Simulation summary

Pt2ScY (space group #225), substitutional hafnium on the scandium site (Hf_Sc), substitution level 1/8
functional: MACE-MPA-0 (machine-learned potential)
substitution energy: 0.53 eV

Cr4AgZnSe8 (space group F-43m)
functional: r²SCAN+rVV10
density of states within about 0.4 eV of the Fermi level: 0.305 states/eV per atom
spin polarisation near the Fermi level: 48.90 %
largest spin moment on one atom: 3.026 μB